Calculated properties

* MgZn₂SSe₂ (space group No. 71): r²SCAN mass density 5.174 g/cm3, nearest-neighbor distance averaged over all atoms 2.603 Å, unit-cell edge length a 3.754 Å, unit cell dimension b 5.240 Å, c lattice constant 11.26 Å, average nearest-neighbor distance at the 6-coordinate Zn site 2.630 Å
* InAl₄N₂Sb₃ (space group No. 160): GGA-PBEsol mass density 4.708 g/cm3, nearest-neighbor distance averaged over all atoms 2.233 Å, unit-cell edge length a 3.889 Å, c lattice constant 49.77 Å, average nearest-neighbor distance at the 4-coordinate Sb site 2.610 Å
* PdInAu2Sn2 (space group R3m): r²SCAN mass density 10.47 g/cm3, nearest-neighbor distance averaged over all atoms 2.731 Å, unit-cell edge length a 4.508 Å, c lattice constant 23.05 Å, average nearest-neighbor distance at the 10-coordinate Pd site 3.006 Å
* NbAgNi₄ intermetallic (space group No. 216): GGA-PBEsol mass density 9.824 g/cm3, nearest-neighbor distance averaged over all atoms 2.487 Å, unit-cell edge length a 6.653 Å, mean Ni–neighbor distance (6 nearest neighbors) 2.352 Å
* Mg3BeN2O (space group P4/mmm): r²SCAN mass density 2.941 g/cm3, nearest-neighbor distance averaged over all atoms 1.824 Å, unit-cell edge length a 3.070 Å, c lattice constant 7.548 Å, average first-shell bond length around the Mg site 2.167 Å
* WGe (tungsten germanide) (space group No. 198): GGA-PBEsol mass density 14.03 g/cm3, nearest-neighbor distance averaged over all atoms 2.487 Å, unit-cell edge length a 4.951 Å, average nearest-neighbor distance at the 13-coordinate W site 2.833 Å
* SnTe₂ (tin telluride) (space group No. 43): r²SCAN mass density 4.688 g/cm3, nearest-neighbor distance averaged over all atoms 2.766 Å, unit-cell edge length a 14.36 Å, unit cell dimension b 27.18 Å, c lattice constant 8.142 Å, average nearest-neighbor distance at the 4-coordinate Sn site 2.771 Å
* Rb₂PdF₆ (rubidium palladium fluoride) (space group No. 225): r²SCAN mass density 4.209 g/cm3, nearest-neighbor distance averaged over all atoms 2.166 Å, unit-cell edge length a 8.516 Å, average first-shell bond length around the F site 1.923 Å; vs experiment: a = 8.57 Å (cubic, X-ray powder diffraction)
* CuIr₂ intermetallic (space group No. 164): r²SCAN mass density 18.38 g/cm3, nearest-neighbor distance averaged over all atoms 2.637 Å, unit-cell edge length a 2.692 Å, c lattice constant 6.450 Å, average nearest-neighbor distance at the 12-coordinate Cu site 2.664 Å
* Mn₂HfGeN₄ (space group No. 8): r²SCAN (remark: not the ground state) mass density 5.814 g/cm3, nearest-neighbor distance averaged over all atoms 1.910 Å, unit-cell edge length a 9.328 Å, unit cell dimension b 5.701 Å, c lattice constant 5.422 Å, conventional unit-cell parameter β 124.3 °
* MoGe2 (space group P6222): r²SCAN mass density 8.881 g/cm3, nearest-neighbor distance averaged over all atoms 2.647 Å, unit-cell edge length a 4.806 Å, c lattice constant 6.765 Å, average nearest-neighbor distance at the 10-coordinate Mo site 2.724 Å; vs experiment: MoGe2 (β, MoSi2 type, I4/mmm): density = 8.91 g/cm³ (X-ray)
* La3Y3In2GaGe3 (space group C2): r²SCAN mass density 6.143 g/cm3, nearest-neighbor distance averaged over all atoms 2.914 Å, unit-cell edge length a 9.526 Å, unit cell dimension b 11.38 Å, c lattice constant 6.181 Å, conventional unit-cell parameter β 104.4 °
* Ba₂ZnSi (barium zinc silicide) (space group No. 160): r²SCAN mass density 4.106 g/cm3, nearest-neighbor distance averaged over all atoms 2.977 Å, unit-cell edge length a 4.355 Å, c lattice constant 27.20 Å, average nearest-neighbor distance at the 3-coordinate Zn site 2.514 Å
* CdMg₂O₃ (cadmium magnesium oxide) (space group No. 164): r²SCAN mass density 5.486 g/cm3, nearest-neighbor distance averaged over all atoms 2.156 Å, unit-cell edge length a 3.078 Å, c lattice constant 7.711 Å, average nearest-neighbor distance at the 6-coordinate Cd site 2.333 Å
* Cd₅ZnTe₆ (cadmium zinc telluride) (space group No. 156): r²SCAN mass density 5.649 g/cm3, nearest-neighbor distance averaged over all atoms 2.790 Å, unit-cell edge length a 4.582 Å, c lattice constant 22.52 Å, average nearest-neighbor distance at the 4-coordinate Te site 2.810 Å
* MnFe₂Pt intermetallic (space group No. 166): r²SCAN (remark: not the ground state) mass density 10.99 g/cm3, nearest-neighbor distance averaged over all atoms 2.655 Å, unit-cell edge length a 2.701 Å, c lattice constant 25.96 Å, average nearest-neighbor distance at the 12-coordinate Pt site 2.696 Å
* Ir2InGa (space group P4/mmm): r²SCAN mass density 15.44 g/cm3, nearest-neighbor distance averaged over all atoms 2.665 Å, unit-cell edge length a 2.988 Å, c lattice constant 6.856 Å, average nearest-neighbor distance at the 8-coordinate In site 2.845 Å
* Ra2Cu4AsP3 (space group Amm2): r²SCAN mass density 7.022 g/cm3, nearest-neighbor distance averaged over all atoms 2.566 Å, unit-cell edge length a 5.751 Å, unit cell dimension b 5.761 Å, c lattice constant 12.48 Å, average nearest-neighbor distance at the 8-coordinate Cu site 2.624 Å
* GaNbO₄ (gallium niobium oxide) (space group No. 82): r²SCAN mass density 2.516 g/cm3, nearest-neighbor distance averaged over all atoms 1.820 Å, unit-cell edge length a 5.957 Å, c lattice constant 8.430 Å, minimum pair distance r_min around Ga sites 1.817 Å
* HgZn₃S₂Se₂ (space group No. 38): r²SCAN mass density 5.674 g/cm3, nearest-neighbor distance averaged over all atoms 2.407 Å, unit-cell edge length a 3.974 Å, unit cell dimension b 8.036 Å, c lattice constant 11.34 Å, average nearest-neighbor distance at the 4-coordinate Hg site 2.573 Å
* ZnCuTeF (space group No. 129): r²SCAN mass density 6.993 g/cm3, nearest-neighbor distance averaged over all atoms 2.432 Å, unit-cell edge length a 3.776 Å, c lattice constant 9.178 Å, average nearest-neighbor distance at the 4-coordinate Zn site 2.227 Å
* Cu₂SnS₃ (copper tin sulfide) (space group No. 44): r²SCAN mass density 4.737 g/cm3, nearest-neighbor distance averaged over all atoms 2.318 Å, unit-cell edge length a 3.877 Å, unit cell dimension b 11.49 Å, c lattice constant 5.382 Å, average nearest-neighbor distance at the 4-coordinate Sn site 2.463 Å; vs experiment: Cu2SnS3 (ZnS type, F-43m): density = 4.74 g/cm³ (directly measured, not X-ray)
* MgCdTeS (space group No. 6): r²SCAN mass density 4.183 g/cm3, nearest-neighbor distance averaged over all atoms 2.573 Å, unit-cell edge length a 7.367 Å, unit cell dimension b 4.480 Å, c lattice constant 7.509 Å, conventional unit-cell parameter β 108.3 °
* Ta₂InAl intermetallic (space group No. 119): r²SCAN mass density 11.57 g/cm3, nearest-neighbor distance averaged over all atoms 2.870 Å, unit-cell edge length a 4.059 Å, c lattice constant 8.775 Å, average nearest-neighbor distance at the 12-coordinate Ta site 2.949 Å
* Lu₄Te₃SeS₃ (space group No. 5): r²SCAN mass density 7.099 g/cm3, nearest-neighbor distance averaged over all atoms 2.713 Å, unit-cell edge length a 6.659 Å, unit cell dimension b 13.67 Å, c lattice constant 6.671 Å, conventional unit-cell parameter β 104.3 °
* Rb₂In₂SiGe₃O₁₂ (space group No. 1): r²SCAN mass density 5.115 g/cm3, nearest-neighbor distance averaged over all atoms 1.855 Å, unit-cell edge length a 5.620 Å, unit cell dimension b 7.032 Å, c lattice constant 7.113 Å, average nearest-neighbor distance at the 8-coordinate Rb site 2.825 Å
* SrLaPd₂Sb₂ (strontium lanthanum palladium antimonide) (space group No. 164): GGA-PBEsol mass density 7.395 g/cm3, nearest-neighbor distance averaged over all atoms 2.875 Å, unit-cell edge length a 4.534 Å, c lattice constant 8.612 Å, average nearest-neighbor distance at the 12-coordinate Sr site 3.443 Å
* YNi3Al2 (space group Cmmm): r²SCAN mass density 6.003 g/cm3, nearest-neighbor distance averaged over all atoms 2.535 Å, unit-cell edge length a 5.150 Å, unit cell dimension b 8.511 Å, c lattice constant 4.026 Å, average nearest-neighbor distance at the 8-coordinate Al site 2.510 Å
* Ru₂Rh intermetallic (space group No. 139): r²SCAN mass density 12.42 g/cm3, nearest-neighbor distance averaged over all atoms 2.643 Å, unit-cell edge length a 2.677 Å, c lattice constant 11.38 Å, average nearest-neighbor distance at the 12-coordinate Rh site 2.697 Å
* TaTi₂Ni₆Al₃ intermetallic (space group No. 71): r²SCAN mass density 7.730 g/cm3, nearest-neighbor distance averaged over all atoms 2.537 Å, unit-cell edge length a 4.158 Å, unit cell dimension b 5.879 Å, c lattice constant 12.47 Å, mean Ti–neighbor distance (8 nearest neighbors) 2.544 Å
* delta-TaNO: r²SCAN mass density 8.880 g/cm3, nearest-neighbor distance averaged over all atoms 1.952 Å, unit-cell edge length a 3.914 Å, c lattice constant 10.30 Å, minimum pair distance r_min around Ta sites 1.944 Å
* Sr₂PtO₄ (strontium platinum oxide) (space group No. 65): HSE mass density 6.154 g/cm3, nearest-neighbor distance averaged over all atoms 2.184 Å, unit-cell edge length a 7.366 Å, unit cell dimension b 9.625 Å, c lattice constant 3.306 Å, average nearest-neighbor distance at the 6-coordinate Sr site 2.491 Å